DFT results

| Formula | Symmetry | Case | Functional | Remark | Electron effective mass m* [m_e] | experiment |
|---|---|---|---|---|---|---|
| BaPbZr2O6 | Pmm2 | +3% uniaxial strain along [001], other dimensions held | rVV10 | - | 1.24 | - |
| CdInAlO4 | R3m | - | DFT-PBE | - | 0.21 | - |
| Ga₅BP₆ | Cm, no. 8 | - | revPBE | - | 0.31 | - |
| ZnBeSeTe | P3m1, no. 156 | ε_biax = -3% in the (0001) plane | GLLB-SC | - | 0.52 | - |
| CuScF4 | R-3m | - | DFT-PBEsol | - | 0.60 | - |
| SrGeO₃ (strontium germanate) | R32, no. 155 | - | DFT-PBE | - | 0.35 | - |
| tetragonal PbTiO3 | P4mm | at 4 GPa | AM05 | doubtful | 0.66 | - |
| ordered Ga₀.₅Al₀.₅As₀.₇₅Sb₀.₂₅ | Pm, no. 6 | - | rSCAN | - | 0.12 | - |
| ordered Sb₂Se₁.₅Te₁.₅ | - | nanosheet, in-plane εxx = εyy = +3% | DFT-PBEsol | - | 0.10 | - |
| SiO2 | Fd-3m | +3.6% uniaxial strain along [001], other dimensions held | PBE+D3(BJ) | - | 0.57 | SiO2 (amorphous): electron mass 0.5 m_e (film, tunnelling effective mass, thermally grown thin oxide, Fowler-Nordheim tunnelling) |
| ZnMg₂O₃ | P-3m1, no. 164 | - | DFT-PBE | - | 0.30 | - |
| ordered Cd₀.₂₅Zn₀.₇₅Se₀.₇₅Te₀.₂₅ | Pmm2, no. 25 | applied [010]–[100] shear of +5.4% | DFT-PBE | - | 0.07 | - |
| trigonal Se | P3221 | -0.75% uniaxial strain along [11-20] | rev-vdW-DF2 | doubtful: it relaxed to a cell whose proportions differ from the given one's by over 8% | 0.10 | - |
| NaOH | Pbcm | +1.5% biaxial strain in the (010) plane | DFT-PBE | - | 0.43 | - |
| ZnAl2P2I2 | P1 | - | DFT-PBE | - | 0.39 | - |
| TaVO5 | P21/m | -0.5% uniaxial strain along [100] | DFT-PBEsol | doubtful | 4.83 | - |